1. Hf3AsPS3 (P-6, No. 174): PET-OMAD-S (machine-learned potential) (remark: doubtful: the cell and its end members may not have kept one structure) energy of mixing from Hf3As2S3 and Hf3P2S3 in the P-62m structure -0.171 meV/atom